Simulation summary

Calculations on Na4SrAs2 [R-3m] with r2SCAN+rVV10 with independent particles and r2SCAN+rVV10's gap, where absorption reaches 1 per μm (remark: by direct transitions alone, 0.10 eV above the indirect gap) yield an absorption onset (α = 1 μm⁻¹) of 1.15 eV.